First-principles data

r2SCAN ΔSCF on r2SCAN+rVV10 geometries run on OH-terminated α-cristobalite SiO₂(101) bearing 4.9 single Si–OH groups per square nanometer, N atom (in C6H14NSi; bonded to 2 C and Si; accepting an H bond from O) of the adsorbed product of the step O-H* + SiMe3(NC4H8) → O-SiMe2(NC4H8)* + CH4, coverage 0.61 per nm² (remark: not checked against measurements; the product may have lower forms) finished: core-level N 1s binding-energy shift (relative to N bonded to 2 C and Si in gaseous SiMe3(NC4H8)) = 0.94 eV, initial-state part of the N 1s shift (relative to N bonded to 2 C and Si in gaseous SiMe3(NC4H8)) = 1.64 eV, final-state (screening) part of the N 1s shift (relative to N bonded to 2 C and Si in gaseous SiMe3(NC4H8)) = -0.70 eV